Computed values

At the harmonic transition-state theory on r2SCAN+rVV10//rev-vdW-DF2 level, the elementary step HCN* → CH* + N* on CH-precovered Ru(0001) (9.8 CH/nm²) (1.02 nm² surface supercell) (remark: the same calculation in rev-vdW-DF2 missed its lab check on clean surfaces' barriers) shows a log10 of the forward rate constant in s⁻¹ at 200 °C of 4.3, a log10 of the forward rate constant in s⁻¹ at 300 °C of 5.8, a log10 of the forward rate constant in s⁻¹ at 400 °C of 6.9 and a log10 of the reverse rate coefficient in s⁻¹ per surface site at 300 °C, for unit coverages of the reacting species of -0.1.